First-principles data

formula; symmetry; case; experiment; theory; remark; result
ZnIn2GeO6; R-3; Bi substituting for Ge, 1 in 4; -; DFT (PBEsol); doubtful; "total spin moment m_s of the cell 0.482 μB; maximum local spin moment 0.079 μB"
hexagonal ordered Mg0.5Zn0.5O; P-6m2; Li_Mg, substitution level 1/8; Mg0.5Zn0.5O (alloy): band gap 4.5 eV (film, metastable solid solution); vdW-DF-cx; -; "calculated largest gap near E_F 1.486 eV; calculated HOMO-LUMO gap 0.000 eV"
tetragonal HfCoNiSi2; I-4m2; (100) facet, 7.4 Å thin film; -; DFT-LDA; -; DOS near E_F (about ±0.2 eV) 0.757 states/eV per atom
monoclinic ordered Si0.5Ge0.5; Cm; -; -; DFT (PBE); -; "a-axis lattice constant 13.16 Å; b lattice parameter 3.969 Å; length of lattice vector c 9.714 Å"